Calculated properties

monoclinic scandium orthotantalate [#10] by rVV10 -> 193 nm extinction coefficient 0.884
monoclinic Ca2IrO6Ru [#12] by PBEsol (remark: doubtful: two programs disagree under PBEsol) -> 193 nm extinction coefficient 1.307
tetragonal ordered Mg0.5Cd0.5Te [#123] by PBEsol (remark: doubtful: two programs disagree under PBEsol) -> 193 nm extinction coefficient 2.378
SrY2F8 [C2/m] by HSE06+BSE -> 193 nm extinction coefficient 0.000
trigonal ordered Ba0.5Sr0.5IrO3 [#156] by r2SCAN (remark: doubtful: two programs disagree under PBEsol) -> 193 nm extinction coefficient 1.579
rutile tin(IV) oxide by PBEsol (remark: doubtful: two programs disagree under PBEsol) -> 193 nm extinction coefficient 0.870
Mg8S6TeSe [I-42m] by HLE16 -> 193 nm extinction coefficient 1.084, n_avg (long-wavelength limit, mean over directions) 1.863, double refraction (n_e − n_o) -0.004
rock-salt cadmium(II) telluride by r2SCAN (remark: doubtful: two programs disagree under PBEsol) -> 193 nm extinction coefficient 1.401
rhombohedral FeNiO6Ti2 [#146] by PBEsol (remark: doubtful: two programs disagree under PBEsol) -> 193 nm extinction coefficient 1.073
RbAlS2 [C2/c] by PBEsol -> 193 nm extinction coefficient 1.572, n_avg (long-wavelength limit, mean over directions) 1.887
cubic Al8Pt5Ru3 [#221] by PBEsol -> 193 nm extinction coefficient 1.833
tetragonal AsO8Sc2V [#119] by PBEsol (remark: doubtful: two programs disagree under PBEsol) -> 193 nm extinction coefficient 1.485
SiGeO4 [I-4] by r2SCAN (remark: doubtful: two programs disagree under PBEsol) -> 193 nm extinction coefficient 0.067
trigonal GaIn2N3 [#157] by PBEsol (remark: doubtful) -> 193 nm extinction coefficient 1.182
hexagonal gallium mononitride, Na substitutional on Ga, 1-in-18 replacement by PBEsol (remark: doubtful) -> 193 nm extinction coefficient 1.305